We ran r2SCAN+rVV10 on hexagonal Cs2Mo3P3 (P-6m2) and found that its spin polarisation of the current, negative for the minority spin is 0.0 %, its root-mean-square Fermi velocity is 1.98 10⁵ m/s, its lowest plasma frequency of any direction is 0.57 eV, its resistivity times mean free path is 54.0 10⁻¹⁶ Ω m², its resistivity times mean free path, along the best axis is 22.8 10⁻¹⁶ Ω m² and its resistivity times mean free path, along the worst axis is 170.5 10⁻¹⁶ Ω m².
We ran r2SCAN+rVV10 on Tl5O2Br (P21/m) (no spin) and found that its volume is 25.3 Å³ per atom.
When D022 TiAl3 is calculated with PBEsol, the phonon-limited resistivity at 300 K along the best direction is 9.69 μΩ cm, the ratio of the highest to the lowest resistivity by direction is 1.08, the phonon-limited resistivity at 77 K by Ziman's formula is 0.71 μΩ cm, the rise of the phonon-limited resistivity with temperature at 300 K is 0.416 % per K, the Drude lifetime of the electrons at 300 K is 27.2 fs and the plasma energy in PBEsol is 4.25 eV.
When hexagonal Li2IrPt (P-6m2) is calculated with r2SCAN+rVV10, the formation energy is -0.39 eV per atom.
When orthorhombic HfSeIBr (Pnma) is calculated with r2SCAN+rVV10, the volume is 32.1 Å³ per atom.
When monoclinic NaSb (P21/c) is calculated with the Wannier-Mott model (on r2SCAN's masses and permittivity), the radius of the exciton by the Wannier-Mott model is 26.8 Å and the binding energy of the exciton by the Wannier-Mott model is 0.025 eV.
We ran r2SCAN+rVV10 on orthorhombic Y4HgTe3 (Cmmm) and found that its width of the hyperbolic range of photon energy is 0.00 eV, its chroma C* is 6, its lightness L* is 64, its redness a* is 4, its yellowness b* is 5 and its least plasma energy over polarisations is 2.35 eV.
When monoclinic RbNaZrSe3 (C2/c) is calculated with r2SCAN+rVV10, the formation energy is -1.53 eV per atom.
We ran HSE06 on tetragonal LaBi2O4I (P4/mmm) and found that its computed least direct gap is 2.43 eV.
We ran r2SCAN on hexagonal Th3OsGa2Al3 (P-62m) and found that its resistivity at 300 K is 58.0 μΩ cm.
We ran PBEsol on LiAl3 (P63/mmc) and found that its logarithmic mean energy of the phonons that couple is 24.4 meV, its London penetration depth without defects is 30 nm, its coherence length without defects is 751 nm, its spread of the superconducting gap over the Fermi surface is 23 % and its product of λ and the phonons' mean square energy is 371 meV².
We ran r2SCAN+rVV10 on tetragonal CrSe (P4/nmm) and found that its formation energy is -0.53 eV per atom.
We ran r2SCAN on SbS2 (C2/m) and found that its density is 3.66 g/cm³, its energy above competing phases is 24 meV/atom and its cohesive energy is 3.05 eV/atom.
When ScCuH2 (P4/mmm) is calculated with r2SCAN, the volume is 9.3 Å³ per atom.
We ran r2SCAN on orthorhombic Li2MgPb3 (Cmmm) and found that its density is 7.74 g/cm³, its energy above competing phases is 8 meV/atom, its cohesive energy is 2.47 eV/atom and its states at Fermi level is 0.32 per eV per atom.
When trigonal TmPtOS2Cl (P-3m1) is calculated with vdW-DF-cx, the formation energy is -1.86 eV per atom.